HSE run on (110) Ni4Rh surface (#139), slab thickness = 3.6 Å (remark: doubtful: the run may have ended in a false, metastable or unconverged electronic or spin state) finished: total magnetic moment per atom = 1.07 μB/atom
HSE run on Co2Cu2Ni3 (P-1) finished: total magnetic moment per atom = 0.94 μB/atom